When ScMn3Si (Cmcm) is calculated with r²SCAN, the net spin moment is 0.00 μ_B/atom.

When Si3B10C (Cm) is calculated with r2SCAN+rVV10, the net spin moment is 0.00 μ_B/atom.

We ran r2SCAN+rVV10 on PtCu2P2 (P21/c) and found that its net spin moment is 0.00 μ_B/atom.

We ran r²SCAN on YAg2ScO4 (P2/c) and found that its net spin moment is 0.00 μ_B/atom.

We ran r²SCAN on CaCd2Cl6 (Pnnm) and found that its net spin moment is 0.00 μ_B/atom.

When NbCo (Pnma) is calculated with r²SCAN, the net spin moment is 0.00 μ_B/atom.

When Ag2BiGeO5 (P-3) is calculated with r2SCAN+rVV10, the net spin moment is 0.00 μ_B/atom.

When Si2CO6 (I4/m) is calculated with r2SCAN+rVV10, the net spin moment is 0.00 μ_B/atom.